DFT results

## NiAlMo8Ta2 (P-1, #2)
DFT (PBEsol) results
V/N: 15.3 Å^3/atom

## NiCu5Co4 (P2/m, #10), uniaxial strain ∥ [100]: +0.8%
PET-OMat-S (machine-learned potential) results
V/N: 11.4 Å^3/atom

## Pt4P2O9 (Pnma)
MACE-MPA-0 (machine-learned potential) results
V/N: 13.0 Å^3/atom

## B3AlSb3As (Pmm2)
SCAN+rVV10 results
V/N: 19.3 Å^3/atom